First-principles data

Calculations on CuPN2 (space group I-42d) with r²SCAN yield an E$_f$ of -0.27 eV/atom.

Calculations on TeSeO$_4$ (space group Ima2, orthorhombic) with r²SCANh yield an E$_f$ of -0.87 eV/atom.

Calculations on Tb$_5$Zn$_4$Tl (space group R$\bar{3}$m, rhombohedral) with r²SCAN yield an E$_f$ of -0.40 eV/atom.

Calculations on ZnHfN$_2$ (space group Pna2$_1$, orthorhombic) with r²SCAN yield an E$_f$ of -1.12 eV/atom.

Calculations on Ho$_2$InSe (space group Cmcm, orthorhombic) with r²SCAN yield an E$_f$ of -1.31 eV/atom.

With r²SCAN+rVV10, we obtain for Er$_4$SiSe$_3$ (space group I4/mmm, tetragonal) an E$_f$ of -1.83 eV/atom.

With r²SCAN, we obtain for Nb4Fe4Si7 (space group I4/mmm) an E$_f$ of -0.53 eV/atom.

With HSE06+D3, we obtain for ThHOCl (space group R$\bar{3}$m, rhombohedral) an E$_f$ of -2.52 eV/atom.

Calculations on LaSbTe (space group P4/nmm) with r²SCAN yield an E$_f$ of -1.48 eV/atom.

Calculations on Zn$_3$Mo$_2$O$_9$ (space group P2$_1$/m, monoclinic) with GGA-PBEsol yield an E$_f$ of -1.78 eV/atom.

Calculations on TlCuHf2Se5 (space group Cmcm) with r²SCAN+rVV10 yield an E$_f$ of -1.19 eV/atom.

Calculations on LaRuSb$_2$ (space group P4/nmm, tetragonal) with r²SCAN+rVV10 yield an E$_f$ of -0.81 eV/atom.

Calculations on YNb$_4$S$_8$ (space group P6$_3$/mmc, hexagonal) with r²SCAN yield an E$_f$ of -1.56 eV/atom.

Calculations on Lu$_2$Se$_2$S (space group Fddd, orthorhombic) with rev-vdW-DF2 yield an E$_f$ of -1.92 eV/atom.

Calculations on Ag$_7$PbCr$_8$Zr$_8$S$_{32}$ (space group Fmm2, orthorhombic) with r²SCAN yield an E$_f$ of -1.17 eV/atom.

Calculations on rhombohedral Bi$_2$Te$_3$ (space group R$\bar{3}$m, rhombohedral) (spin polarization neglected) with r²SCAN+rVV10 yield an E$_f$ of -0.27 eV/atom. Experimentally, Bi2Te3 (trigonal, R-3m) has a formation enthalpy of -79 kJ/mol.

Calculations on Y2MgS3 (space group P-3m1) with r²SCAN yield an E$_f$ of -2.03 eV/atom.

With r²SCAN, we obtain for MgNi4Zn8 (space group I4/mmm) an E$_f$ of -0.21 eV/atom.

With HSE, we obtain for Ba$_4$MgSi$_2$N$_6$ (space group Fddd, orthorhombic) an E$_f$ of -0.99 eV/atom.

With r²SCAN, we obtain for MnFe$_3$Al$_2$ (space group Cmmm, orthorhombic) an E$_f$ of -0.17 eV/atom.

Calculations on TiNiP (space group Pnma, orthorhombic) with OFR2 yield an E$_f$ of -1.08 eV/atom.

Calculations on LiGa$_3$As$_2$Se$_2$ (space group P$\bar{4}$m2, tetragonal) with r²SCAN+rVV10 yield an E$_f$ of -0.73 eV/atom.

Calculations on Mn6ZnGaN2 (space group Fm-3m) with r²SCAN yield an E$_f$ of -0.39 eV/atom.

With r²SCAN, we obtain for HfZr$_5$C$_6$ (space group C2/m, monoclinic) an E$_f$ of -1.01 eV/atom.